Calculated properties

Formula & Theory & Remark & Segregation energy referenced to the solute's lowest-energy site in bulk Ir (negative values favor segregation) [eV] \\
\hline
Au transport along the Σ11 (113)/[1-10] symmetric tilt grain boundary in face-centred cubic Ir & RPBE & the same calculation in r2SCAN missed its lab check & -0.42 \\